Calculated properties

* clean RuAl(110) surface, ordered monolayer of the thiol C4H10S (R-SH → RS* + ½ H2, R = butyl), molecular coverage 5.32 nm⁻², 2 per periodic cell: rev-vdW-DF2 (remark: not checked against measurements; r2SCAN+rVV10's magnetism here may be an artefact) per-molecule reaction energy ΔEr (from the uncoated surface and gaseous reactant, ΔEr < 0 favorable) -2.26 eV, energy change per unit area on reaction of the gas with the uncoated surface (negative if energy is released) -12.0 eV/nm², substrate work function before coating 4.94 eV
* polar Pca2₁ phase of ZrO2 with 6.25 cat.% Ge and 6.25 cat.% Sn, fully relaxed, single Zr28Ge2Sn2O64 SQS: LDA (remark: not checked against measurements; uncertain, as one strain is very soft) Hill average of the bulk modulus, KH 198 GPa, shear modulus (Voigt–Reuss–Hill average) 93 GPa
* regular O atom (as a self-trapping site) near the interface of SiO2 on the polar faces of 4H-SiC (model 3), 1.0 Å into the amorphous SiO2 from interface 1, the Si face, (0001), of 4H-SiC against SiO2, at a site bonded to 2 Si, Fermi level at the VBM of 4H-SiC: r²SCAN (remark: one site in one model; not checked against measurements) charge-state 0 formation energy measured from the as-built neutral site 0.00 eV
* Si(100)-(2×1):Cl with one Cl per dimer atom, etch step (*O)2(*SiCl)SiCl + Cl2(g) → (*O)2SiCl2 + *SiCl2 (Cl2 breaking the Si-Si dimer bond; O inserted in two of its back bonds), 1.18 nm² surface cell: HSE06-D3(BJ)//r²SCAN+rVV10 (remark: its k-points omit Γ, so the gap may be too wide) computed energy gap Eg of the thin slab with its surface states prior to the reaction 2.07 eV, vacuum-aligned HOMO level of the starting slab -6.54 eV, slab conduction band minimum (CBM) including surface states, relative to vacuum, before reaction -4.48 eV, computed energy gap Eg of the thin slab with its surface states at the transition state 1.72 eV, computed band gap of the thin slab with adsorbed products, including surface states 2.09 eV
* CaMgSi2O6 (amorphous), reaction Si-O + NH3 → Si-NH2 + H-O of one molecule with one Si-O bond, breaking one 1.65 Å bond picked to give a low-energy product, where the target Si has 4 bonds to O and the outgoing O has 1 to Si and 2 to Mg, the breaking one meeting the others at 113° and 125°: transition-state theory on r²SCAN+rVV10 (remark: not checked against measurements; a learned potential made the glass; other bonds change too; includes the molecule's move from another atom, where it may react more easily; no tunnelling or back reaction) decadic logarithm of the kinetic prefactor in s⁻¹ with the zero-point vibrational term at 25 °C 13.0, decadic logarithm of the kinetic prefactor in s⁻¹ with the zero-point vibrational term at 400 °C 12.5, decadic logarithm of the kinetic prefactor in s⁻¹ with the zero-point vibrational term at 900 °C 12.3
* ZrSiO4 (I41/amd), vacancy of Zr, net spin 2 μB at charge +2 and 1 μB at charge +1: HISS (remark: such values missed their lab check) energy released on relaxing charge state +2 from the equilibrium geometry of charge state +1 to its own 1.48 eV, Huang–Rhys factor in charge state +2, starting from the geometry of charge state +1 33, 1D effective phonon energy ħΩ, charge +2, +2/+1 CCD 40 meV, energy released on relaxing charge state +1 from the equilibrium geometry of charge state +2 to its own 1.60 eV, Huang–Rhys factor in charge state +1, starting from the geometry of charge state +2 32, 1D effective phonon energy ħΩ, charge +1, +2/+1 CCD 46 meV
* single adatom of F on a one-layer-thick MoTe2 sheet: rev-vdW-DF2 (remark: the same calculation in r2SCAN+rVV10 missed its lab check on barriers) minimum activation energy for surface diffusion by hopping 0.120 eV
* β-Ga2O3, phosphorus-for-oxygen substitution (P_O), 4-coordinate O site, mean O–Ga bond length 2.01 Å, spin-only moments 1 μB (charge +4) and 0 μB (charge +3): DD-r²SCAN (remark: it has rearranged away from the named sites; one charge is never the lowest (negative U); the same atoms are lower as another defect; an unsure charge correction; such values missed their lab check) vertical photoluminescence energy for electron capture at charge +4 1.26 eV, optical ionization energy (vertical) for electron detrapping from charge +3 4.63 eV
* ZnO, complex formed by a copper-for-zinc substitution and a nitrogen-for-oxygen substitution (Cu_Zn–N_O), defect charge -1, point group C3v: HSE06 at r²SCAN's lattice N-Cu bond distance at the defect site 1.872 Å
* reaction Ir(MeCp)(chd)* → Ir(cyclo[C(CH2)CHCHCHCH])(chd)* + H* on Ir(211) precovered with 1.6 (MeCp) per nm², 1.82 nm² cell, chd: 1,3-cyclohexadiene: harmonic transition-state theory on optB88-vdW//rev-vdW-DF2 (remark: the same calculation in rev-vdW-DF2 missed its lab check on clean surfaces' barriers; may be too fast, as any rise to the separated fragments isn't counted) log10(reaction probability per collision from the gas) at 300 °C, site blocking by the layer ignored 0.0
* alpha-Al2O3 (#167), carbon-for-aluminum substitution (C_Al), charge state -1, free-carrier scattering neglected, defect concentration 1 × 10²⁰ cm⁻³: HSE06 (partly with r²SCAN force constants) + T-matrix and Boltzmann transport (remark: the same calculation in r2SCAN missed its lab check on dopants that give free carriers) mean phonon-defect scattering rate at 2 THz (mass perturbation only) 0.022 ns⁻¹, mean phonon-defect scattering rate at 3 THz (mass perturbation only) 0.11 ns⁻¹, mean phonon-defect scattering rate at 4 THz (mass perturbation only) 0.37 ns⁻¹, mean phonon-defect scattering rate at 6 THz (mass perturbation only) 2.2 ns⁻¹, mean phonon-defect scattering rate at 8 THz (mass perturbation only) 11 ns⁻¹, mean phonon-defect scattering rate at 12 THz (mass perturbation only) 18 ns⁻¹
* a-InGaZnO (In:Ga:Zn = 1:4:1), O atom (neighbours Ga at 1.87 Å (which has 4 O), Ga at 1.92 Å (5 O), Ga at 1.94 Å (4 O), In at 2.62 Å (6 O)), defect-free quenched configuration #2, spectral broadening 1 eV, measured ZnO peak used as the energy calibration standard: LAK with a full core hole on r²SCAN geometries (remark: not checked against measurements; a learned potential made the glass) O K-edge XAS peak cross-section (1st of 2 peaks) 1.33 Mb, peak absorption cross section at the oxygen K edge (2nd peak out of 2) 1.14 Mb